Simulation summary

Calculations on HfO4Zr (space group No. 31) with DFT-r2SCAN yield an average nearest-neighbor distance around Zr (CN = 9) of 2.271 Å.